First-principles data

At the r2SCAN with HSE06 band edges level, As on the Sc site in monoclinic ScAl<sub>7</sub>N<sub>8</sub> (space group Cm, #8) (an ordered alloy, with the pure elements as reservoirs) (remark: not checked against measurements) shows a formation energy (E<sub>F</sub> = E<sub>g</sub>/2) of 4.66 eV and a most stable charge state with the Fermi level at midgap of 2 e.

At the r2SCAN with HSE06 band edges level, B on N's site in InAl7N8 (space group Cm) (an ordered alloy, on the 2a site with 4 Al neighbours at a mean 1.94 Å, with the pure elements as reservoirs) (remark: not checked against measurements) shows a formation energy (E<sub>F</sub> = E<sub>g</sub>/2) of 6.62 eV and a most stable charge state with the Fermi level at midgap of 0.00 e.

According to rev-vdW-DF2 with HSE06 band edges, Ga on the Al site in monoclinic Al<sub>7</sub>BN<sub>8</sub> (space group Cm, #8) (an ordered alloy, on the 4b site with 4 N neighbours at a mean 1.90 Å, with the pure elements as reservoirs) (remark: not checked against measurements) has a formation energy (E<sub>F</sub> = E<sub>g</sub>/2) of 1.92 eV and a most stable charge state with the Fermi level at midgap of 0.00 e.

At the rev-vdW-DF2 with HSE06 band edges level, interstitial Si in baddeleyite (ZrO<sub>2</sub>) (with the pure elements as reservoirs) (remark: a lower state may be missing; an unsure finite-size correction; not checked against measurements) shows a formation energy (E<sub>F</sub> = E<sub>g</sub>/2) of 0.21 eV and a most stable charge state with the Fermi level at midgap of 4 e.

According to r2SCAN with HSE06 band edges, H on the N site in monoclinic YAl<sub>3</sub>N<sub>4</sub> (space group Cm, #8) (an ordered alloy, on the 2a site with 2 Al + 2 Y neighbours at a mean 1.99 Å, with the pure elements as reservoirs) (remark: not checked against measurements) has a formation energy (E<sub>F</sub> = E<sub>g</sub>/2) of 1.87 eV and a most stable charge state with the Fermi level at midgap of 2 e.

According to rev-vdW-DF2 with HSE06 band edges, F on N's site in Ta3N5 (space group Cmcm) (on the 8f site with 3 Ta neighbours at a mean 2.01 Å, with the pure elements as reservoirs) (remark: not checked against measurements) has a formation energy (E<sub>F</sub> = E<sub>g</sub>/2) of -3.57 eV and a most stable charge state with the Fermi level at midgap of 2 e.

At the DFT-HSE06 level, W on B's site in zinc-blende BP (space group F-43m) (with the pure elements as reservoirs) (remark: a hybrid suits this metal reservoir poorly; not checked against measurements) shows a formation energy (E<sub>F</sub> = E<sub>g</sub>/2) of 5.99 eV, a most stable charge state with the Fermi level at midgap of 0.00 e, a formation energy at the VBM for charge state +1 of 5.17 eV, a formation energy at the VBM for charge state 0 of 5.99 eV and a formation energy at the VBM for charge state -1 of 7.47 eV.

At the r2SCAN with HSE06 band edges level, Bi on Ti's site in rutile TiO2 (space group P42/mnm) (with the pure elements as reservoirs) (remark: not checked against measurements) shows a formation energy (E<sub>F</sub> = E<sub>g</sub>/2) of 7.67 eV and a most stable charge state with the Fermi level at midgap of 1 e.